Simulation summary

Crystal, Symmetry, Case, Theory, Remark, Result
wurtzite GaN, P63mc, "oxygen–beryllium complex (O_{N}–Be_{Ga}), charge 0, atom: O with 3 Ga at 1.95 Å and 1 Be at 2.34 Å, part of the defect", PBEsol ΔSCF on r2SCAN geometries, such values missed their lab check, ΔE_B(O 1s) relative to O_N (q = +1) -0.91 eV
GeO2 on Ge(001), -, O atom (bonded to 2 Ge at 1.74 to 1.76 Å with an angle of 151°; 3.0 Å from the defect's centre; 1.3 Å into the amorphous GeO2 from the interface) at an O vacancy (charge 0; 0.1 Å into the amorphous GeO2 from the interface) in a stack, HSE06 ΔSCF, atoms' shifts narrowly missed their lab check; one small model of the interface, "ΔBE (O 1s, same atom, with defect minus without) -0.49 eV"
amorphous Ga-Zn mixed oxide with a molar Ga-to-Zn ratio of 1:2, -, "O atom (of a hydroxyl; neighbours Zn at 2.06 Å (which has 4 O), Zn at 2.08 Å (4 O), Zn at 2.08 Å (4 O); H at 0.968 Å; 0.97 Å from the defect) at interstitial H (charge -1; as a hydroxyl; nearest metals Zn at 2.4 Å, Zn at 2.6 Å, Zn at 2.6 Å, Zn at 2.6 Å and Zn at 2.7 Å)", LAK ΔSCF on r2SCAN geometries, "a learned potential made the glass; metals trap two of the electrons, and in HSE06 such forms are almost never as stable as charge +1; includes a lasting rearrangement of the glass; without the cell's charged background, about 0.2 eV higher per unit of positive charge", O 1s BE shift vs. mean O BE of the defect-free film 1.08 eV
SiO2 on Si(001) under 1.5% biaxial compression, -, O atom (bonded to 2 Si at 1.61 to 1.67 Å with an angle of 135°; 3.3 Å from the defect's centre; 0.8 Å into the amorphous SiO2 from the interface) at a Si dangling bond (backed by three Si) (charge -1; 0.5 Å into the Si from the interface) in a stack, r2SCAN ΔSCF on HSE06 geometries, atoms' shifts narrowly missed their lab check; one small model of the interface, "ΔBE (O 1s, same atom, with defect minus without) -0.56 eV"
amorphous In-Zn oxide (In:Zn = 2:1), -, "O atom (neighbours In at 2.13 Å (which has 6 O), In at 2.13 Å (4 O), In at 2.17 Å (5 O), In at 2.39 Å (6 O); 2.36 Å from the defect) at an O vacancy (charge 0; the missing O was bonded to 3 In; nearest metals In at 1.6 Å, In at 2.0 Å, In at 2.1 Å, Zn at 3.6 Å and Zn at 3.6 Å)", LAK ΔSCF on r2SCAN geometries, not checked against measurements; a learned potential made the glass, O 1s BE shift vs. mean O BE of the defect-free film 0.01 eV
Al2O3 on indium-terminated (001) InP, -, O atom (bonded to 1 P at 1.54 Å and 1 Al at 1.79 Å with an angle of 119°; bonded to the added P; 0.7 Å into the amorphous Al2O3 from the interface) at P on In's site (charge +2; 0.4 Å into the InP from the interface) in a stack, PBEsol ΔSCF on HSE06 geometries, atoms' shifts narrowly missed their lab check; one small model of the interface; includes a wider rearrangement of the stack; atoms move off their sites, "ΔBE (O 1s, same atom, with defect minus without) 2.23 eV; contribution of initial-state effects to the oxygen 1s XPS shift compared with the same atom without the defect 1.74 eV; final-state contribution to the O 1s core-level shift relative to the same atom without the defect 0.49 eV"
ordered Hf0.5Zr0.5O2, Pc, "strontium–silicon complex (Sr_{Hf}–Si_{Hf}), polar orthorhombic phase, Hf and Zr in alternate (001) planes, charge -2, atom: O with 1 Si at 1.66 Å, 1 Zr at 2.16 Å and 1 Sr at 2.46 Å, 1.7 Å from the defect", r2SCAN ΔSCF, such values missed their lab check, O 1s core-level shift relative to the same site in the perfect crystal 0.16 eV; O 1s core-level binding energy shift relative to the average over O sites in the perfect crystal -0.06 eV; O 1s initial-state CLS vs. the equivalent site in defect-free bulk -0.22 eV; core-hole screening component of the oxygen 1s XPS chemical shift vs. the same crystallographic site in the defect-free crystal 0.38 eV
amorphous In-Ga mixed oxide with a molar In-to-Ga ratio of 2:1, -, O atom (of those within 4 Å) whose 1s level changes most at an O vacancy (charge 0), HSE06 ΔSCF on r2SCAN geometries, not checked against measurements; a learned potential made the glass; some sites may ionize in a larger cell; some sites aren't minima in HSE06; some sites include a lasting rearrangement of the glass, "mean O 1s core-level binding-energy shift over 29 sites (relative to the O mean in the defect-free film) 0.02 eV; lowest of 29 site-resolved oxygen 1s binding-energy shifts, with the oxygen mean in the defect-free film taken as zero -0.71 eV; O 1s BE shift vs. the defect-free film's O mean (highest of 29 sites) 0.89 eV; intersite spread in the chemical shift of the O 1s photoelectron binding energy (1σ, 29 sites) 0.43 eV; ΔE_B(O 1s) averaged over the 4 sites with a first coordination shell of 2 In and 1 Ga, measured from the mean O value in the film without defects -0.42 eV; ΔE_B(O 1s) averaged over the 6 sites with a first coordination shell of 2 In and 2 Ga, measured from the mean O value in the film without defects 0.14 eV"
TiN(001)/a-ZrO2/TiN(001) stack with 5.2 extra O atoms per nm², -, O atom (bonded to 3 Zr at 2.00 to 2.25 Å; 1.9 Å from the defect's centre; 5.3 Å into the amorphous ZrO2 from the electrode's outer plane) at an O vacancy (4.1 Å into the amorphous ZrO2 from the electrode's outer plane) in a stack, r2SCAN ΔSCF, atoms' shifts narrowly missed their lab check; one small model of the interface; includes a wider rearrangement of the stack; atoms move off their sites; a lower structure may be missing; the shift's zero is unsure by a few tenths of an eV, "E_B(O 1s) − ⟨E_B⟩(O 1s in defect-free amorphous ZrO2, 3–5.5 Å from the metal) -0.11 eV"
monoclinic O2Zr, -, "magnesium–germanium complex (Mg_{Zr}–Ge_{Zr}), charge -2, atom: O with 1 Ge at 1.83 Å, 1 Mg at 2.12 Å and 1 Zr at 2.12 Å, 1.8 Å from the defect", PBEsol ΔSCF on r2SCAN geometries, such values missed their lab check, O 1s core-level shift relative to the same site in the perfect crystal -0.42 eV; O 1s core-level binding energy shift relative to the average over O sites in the perfect crystal -0.64 eV
"La2O3(0001) (hexagonal, hydroxylated, 10.0 OH/nm²)", -, "surface O atom (bonded to H and 2 La; 0.2 Å above the adsorbate-free surface's top heavy atom) beside reacted F2 (split into 2 × F (on La)), θ = 0.83 nm⁻²", r2SCAN ΔSCF on r2SCAN+rVV10 geometries, "its lab check passed, but had no case like this; one of several forms of this termination; the surface is metastable, as it has a lower form; the substrate's O line converged slowly; other products may be lower; a little less sure, as it converged slowly", XPS chemical shift of O 1s from the substrate component 2.16 eV; final-state relaxation term in BE(O 1s) − BE(substrate O 1s) 1.56 eV
a-In–Ga–Zn–O with cation ratio In:Ga:Zn = 4:1:1, -, "O atom (neighbours Zn at 1.96 Å (which has 5 O), In at 2.04 Å (5 O), In at 2.06 Å (6 O); 3.15 Å from the defect) at an O vacancy holding one H (charge -1; as H on metal; the missing O was bonded to 3 In; nearest metals In at 1.4 Å, In at 2.2 Å, In at 2.6 Å, In at 3.6 Å and Ga at 3.8 Å)", HSE06 ΔSCF on r2SCAN geometries, "not checked against measurements; a learned potential made the glass; metals trap two of the electrons, and in HSE06 such forms are almost never as stable as charge +1; includes a lasting rearrangement of the glass; without the cell's charged background, about 0.2 eV higher per unit of positive charge", O 1s BE shift vs. mean O BE of the defect-free film -0.81 eV
amorphous Ga-Zn mixed oxide with a molar Ga-to-Zn ratio of 5:1, -, "O atom (neighbours Ga at 1.83 Å (which has 4 O), Ga at 1.83 Å (4 O), Ga at 1.98 Å (5 O)), pristine structure from quench run 7", LAK ΔSCF on r2SCAN geometries, not checked against measurements; a learned potential made the glass, O 1s BE shift vs. mean O BE of the defect-free film 0.34 eV
Ge(100)-(2×1):H with H–Ge–Ge–H dimers, -, "O atom (in Cl2MoO2; bonded to Mo) of reacted MoO2Cl2 (inserted into a surface Ge-Ge bond), θ = 0.78 nm⁻²", PBEsol ΔSCF on r2SCAN+rVV10 geometries, "not checked against measurements; other products may be lower; less sure, as electrons probably drifted into a level that the hole pulls down", O 1s BE shift (reference: O attached to Mo in MoO2Cl2 vapor) -2.86 eV
a-Al2O3/a-InGaZnO4 stack, -, O atom (bonded to 3 Al at 1.77 to 2.00 Å; 2.2 Å from the defect's centre; 5.4 Å into the amorphous Al2O3 from the other interface) at an O vacancy (charge +2; 5.1 Å into the amorphous Al2O3 from the interface) in a stack, r2SCAN ΔSCF on HSE06 geometries, atoms' shifts narrowly missed their lab check; one small model of the interface; includes a wider rearrangement of the stack, "ΔBE (O 1s, same atom, with defect minus without) 1.04 eV"
interface model of monoclinic HfO2(001) on a-SiO2, -, O atom (bonded to 4 Hf at 2.14 to 2.31 Å; 2.3 Å from the defect's centre; 5.2 Å into the monoclinic HfO2 from the interface) at an O vacancy (charge +1; spin moment 1 μB; 5.9 Å into the monoclinic HfO2 from the interface) in a stack, PBEsol ΔSCF on HSE06 geometries, atoms' shifts narrowly missed their lab check; one small model of the interface; the mean of any spin-split line, ΔE_B(O 1s) relative to the average inside defect-free monoclinic HfO2 0.67 eV